DFT results

[r2SCAN] Sr4(CN2)N2 (Pnma): cV(298 K) = 0.438 J g⁻¹ K⁻¹
[r2SCAN+U] Sr3NiScO6 (C2/c): cV(298 K) = 0.487 J g⁻¹ K⁻¹
[r2SCAN+rVV10] LaInS3 (P21/m): cV(298 K) = 0.331 J g⁻¹ K⁻¹
[r2SCAN] AcOBr (P4/nmm): cV(298 K) = 0.212 J g⁻¹ K⁻¹
[r2SCAN] Rb2ScSi4O10F (I4/m): cV(298 K) = 0.604 J g⁻¹ K⁻¹
[r2SCAN+U] NiB2S4O16 (C2/c): cV(298 K) = 0.710 J g⁻¹ K⁻¹
[r2SCAN+U] Y2CrVO8 (F222): cV(298 K) = 0.544 J g⁻¹ K⁻¹
[r2SCAN+rVV10] Ba4In2Te2S5 (P4/mbm): cV(298 K) = 0.259 J g⁻¹ K⁻¹
[r2SCAN] Zn4Se3S (P-43m): cV(298 K) = 0.353 J g⁻¹ K⁻¹
[r2SCAN] ZnBeS2 (Pmn21): cV(298 K) = 0.591 J g⁻¹ K⁻¹
[r2SCAN+rVV10] ScSbSe3 (P21/m): cV(298 K) = 0.296 J g⁻¹ K⁻¹
[r2SCAN+U+rVV10] FeBr3 (R-3): cV(298 K) = 0.325 J g⁻¹ K⁻¹
[r2SCAN] Ag2MgF8 (P21/c): cV(298 K) = 0.580 J g⁻¹ K⁻¹
[r2SCAN+U] YBiFe2O6 (R3): cV(298 K) = 0.400 J g⁻¹ K⁻¹
[r2SCAN] Sr5Au2O8 (I4/mmm): cV(298 K) = 0.330 J g⁻¹ K⁻¹
[r2SCAN] Cu4TiS4 (I-42m): cV(298 K) = 0.471 J g⁻¹ K⁻¹